Compound & Symmetry & Case & Theory & Result \\
\hline
rhombohedral CNi$_{3}$ & - & (0001) biaxial strain, ε = -1.2% & MACE-MPA-0 (machine-learned potential) & strain-induced change in total energy 2.792 meV atom⁻¹; half-trace of the in-plane stress tensor (compression negative) -3.859 GPa \\
InS & Pnnm & +1% equibiaxial strain in (001), other strain components zero & r2SCAN & strain-induced change in total energy 1.372 meV atom⁻¹; half-trace of the in-plane stress tensor (compression negative) 0.857 GPa \\
F$_{6}$GaInKNa & F-43m & applied [001]–[110] shear of +1.5% & r2SCAN & strain-induced change in total energy 0.119 meV atom⁻¹; shear stress σ$_{s}$ 0.182 GPa \\
Hg$_{4}$S$_{3}$Se$_{3}$Zn$_{2}$ & P3m1 & (0001) biaxial strain, ε = -2.25% & LDA & strain-induced change in total energy 6.992 meV atom⁻¹; half-trace of the in-plane stress tensor (compression negative) -2.060 GPa \\